HSE predicts that Sb replacing Ga (SbGa) in wurtzite GaN (charge +1, spin 1/2, about C3v symmetry, nucleus: Ga with 4 N at 1.93 to 1.97 Å, 5.16 Å from the atom with the most spin, mean of 3 alike) (remark: the isotropic part lacks core polarization) has a smallest-magnitude principal value of the ⁶⁹Ga hyperfine tensor of -0.35 MHz, a gallium-69 hyperfine parameter along the principal axis of second-strongest coupling of -0.59 MHz and a largest-magnitude principal value of the ⁶⁹Ga hyperfine tensor of 6.56 MHz.